Simulation summary

crystal & system & method & remark & result \\
\hline
Si(100) 2×1 with both atoms of every dimer bearing one Cl & etch step (*Si)2(*SiCl)SiCl + Cl2(g) → (*Si)2SiCl2 + *SiCl2 (Cl2 breaking the Si-Si dimer bond), periodic surface cell, 1.18 nm² in area & RPBE//r2SCAN+rVV10 & not checked against measurements & adsorption energy before reaction (negative if bound) 0.12 eV; reaction energy from the separated reactants to the product 0.04 eV \\
α-cristobalite SiO2(101) with 4.9 single silanols per nm² & reaction O-MoCl4* + MeOH → O-MoCl3(OMe)* + HCl (co-reactant's ligand exchange; following O-H* + MoCl5 → O-MoCl4* + HCl; the grafted Mo is bonded to one O of the surface), 1.63 nm² cell & RPBE//r2SCAN+rVV10 & not checked against measurements & adsorption energy before reaction (negative if bound) -0.19 eV; reaction energy ΔE, separated reactants → separated products 0.28 eV; overall reaction energy at the best site found, separated reactants to separated products 0.09 eV; ΔE_rxn from the separated reactants to the adsorbed products, prior to desorption 0.31 eV; desorption energy E_des (gaseous product) -0.03 eV \\
a-Si3N4 surface model with 4.3 NH2 sites and 4.3 NH sites per nm² & etch step (*N)2SiF2 + HF(g) → (*N)SiF3 + *NH (HF breaking the Si-N back bond, with a neighbouring group of the surface as the proton's relay; once the site has reacted with 1 HF; the site also has a dative bond to *NH), at the Si that starts bonded to F at 1.64, F at 1.68, N at 1.86, N at 1.96 and N at 1.97 Å, whose 1.86 Å bond breaks, 1.16 nm² cell & rev-vdW-DF2//r2SCAN+rVV10 & not checked against measurements; one patch of a glass that a learned potential made; one site of one small amorphous model; the surface is metastable, as it has a lower form & reactant adsorption energy (negative if bound) -0.90 eV; energy change on forming the product from the separated reactants at the most favourable site identified -3.67 eV \\